Simulation summary

r2SCAN+rVV10 gives MgScHf [P4/nmm] a calculated band gap of 0.00 eV.
r2SCAN meta-GGA predicts that triclinic CdHg5S2Se4 [P1] (-0.5% isotropic strain within the (001) plane) has an energy relative to the unstrained cell of 0.320 meV/atom and a mean in-plane stress, positive in tension of -0.367 GPa.
PET-OMat-S (machine-learned potential) gives rhombohedral CsLaSSe [R3m] a bulk modulus of 33 GPa.
HISS gives Ti6IrSb [Pm-3] a volume of 16.3 Å³/atom.
DFT (PBEsol) predicts that monoclinic PbSnSSe [P2/m] (-0.5% [100] uniaxial strain) has a lowest optical phonon at the zone centre (negative if imaginary) of -46.40 cm⁻¹.
DFT-LDA gives Cs2K2OBr2 [I4/mmm] a calculated band gap of 1.14 eV.
PBEsol+D3 gives NaAgGa2S4 [I-4] an energy of formation of -0.84 eV/atom.
PET-OMat-S (machine-learned potential) gives tetragonal Cu4Si [I-42m] an elastic constant C11 of 105.4 GPa, an elastic constant C12 of 117.0 GPa, an elastic constant C13 of 104.0 GPa, an elastic constant C33 of 152.5 GPa and an elastic constant C44 of 24.88 GPa.
HSE06+D3 predicts that HgB2C8N8 [P-3m1] (-3% biaxial strain in the (0001) plane) (remark: without LO-TO splitting) has a top optical phonon of 2430 cm-1.
OFR2 gives InAl4P5 [R3m] (at 3 GPa) a calculated band gap of 1.09 eV.
r2SCAN meta-GGA predicts that cubic palladium [Fm-3m] has an electron-phonon coupling constant λ of 0.383 and an electrons' mean free path at 300 K of 7.750 nm.
SevenNet-0+D3(BJ) (machine-learned potential) predicts that rhombohedral CdZn3SnO6 [R3m] has an energy of formation of -1.39 eV/atom.